DFT results

compound  symmetry  functional  result
YNi$_{3}$Ge$_{2}$  C2/m  DFT (r2SCAN)  magnetic moment 0.06 μB per atom
BaLaAuTeS$_{2}$  Cmcm  r2SCAN+rVV10  volume 29.8 Å³ per atom
Ni8In2P  P4/mmm  DFT (r2SCAN)  absorption of a small sphere in water (400 to 700 nm) 21 μm²/μm³; absorption of a small sphere in water (700 to 1350 nm) 3.7 μm²/μm³
MnCu$_{6}$Au$_{5}$  Immm  DFT (r2SCAN)  mean Bader basin volume (Mn) 11.3 Å³; mean Bader basin volume (Cu) 11.5 Å³; mean Bader basin volume (Au) 18.4 Å³
Sr$_{2}$MnMoO$_{6}$  P2$_{1}$/c  r2SCAN+U  gap slope with pressure -46.4 meV/GPa; calculated gap slope with log volume 6.31 eV; calculated least direct gap slope with log volume 6.56 eV; log moment slope with log volume 0.17; hydrostatic bulk modulus 136 GPa
BaPdCu2  R3m  DFT (r2SCAN)  states at the Fermi level per eV per atom of its element (Ba 5d) 0.59; states at the Fermi level per eV per atom of its element (Pd 4d) 0.20; states at the Fermi level per eV per atom of its element (Cu 3d) 0.12
MnNiZn  Imm2  DFT (r2SCAN)  electrons per atom (filled shells, Mn 3d) 5.7; band centre from the Fermi level (filled shells, Mn 3d) -2.98 eV; electrons per atom (filled shells, Ni 3d) 8.9; band centre from the Fermi level (filled shells, Ni 3d) -2.15 eV; electrons per atom (filled shells, Zn 3d) 10; band centre from the Fermi level (filled shells, Zn 3d) -7.63 eV
Ho$_{3}$Ru$_{2}$Ge$_{3}$  Cmcm  DFT (r2SCAN)  interband ε2 (0.5 eV) 18; interband ε2 (0.75 eV) 26; interband ε2 (1 eV) 31; interband ε2 (1.25 eV) 27; interband ε2 (1.5 eV) 22; interband ε2 (2 eV) 14
Ruddlesden–Popper Li$_{2}$SrTa$_{2}$O$_{7}$  Cmcm  DFT (r2SCAN)  bulk over shear modulus 1.42; longitudinal sound speed 6.06 km/s; transverse sound speed 3.65 km/s; mean sound speed 4.03 km/s; Debye temperature 528 K; minimum lattice thermal conductivity 1.4 W/(m K)
NaLiLu$_{2}$F$_{8}$  Cmcm  r2SCAN+SOC  valence spin splitting 0.00 meV; valence spin splitting coefficient α 0.00 eV Å; conduction spin splitting 0.00 meV; conduction spin splitting coefficient α 0.00 eV Å
Sr2ZnSbAs  Cmc21  r2SCAN+rVV10  electron density of states mass 1.1 m_e; effective density of conduction states at 300 K 3e+19 per cm³; distance to the next conduction band 0.75 eV; hole mass 0.24 m_e; hole density of states mass 0.32 m_e; effective density of valence states at 300 K 4.5e+18 per cm³
ScPaV$_{2}$O$_{8}$  I$\bar{4}$  DFT (r2SCAN)  electron density of states mass 8.2 m_e; effective density of conduction states at 300 K 5.9e+20 per cm³; distance to the next conduction band of its spin 0.16 eV; distance to the conduction bottom of the other spin 0.59 eV; hole mass 2.3 m_e; hole density of states mass 1.6 m_e